DFT results

transition-state theory on optB88-vdW//r2SCAN+rVV10 run on Si0.5Ge0.5(100)-(2×1) with the dangling bond of each dimer atom saturated by one H, reaction Ge-H* + MoOCl4 → Ge-Cl* + MoHOCl3, 1.22 nm² cell, gas at 10 Pa (remark: r2SCAN+rVV10 missed its lab check on sticking probabilities; an electron probably moves on adsorption; one random arrangement of the alloy; with estimated vibrations) finished: log10(r_net / s⁻¹) per site at 150 °C, competing reactions neglected = 1.6, log10(r_net / s⁻¹) per site at 250 °C, competing reactions neglected = 1.2, log10(r_net / s⁻¹) per site at 350 °C, competing reactions neglected = 0.9, log10(r_net / s⁻¹) per site at 450 °C, competing reactions neglected = 0.8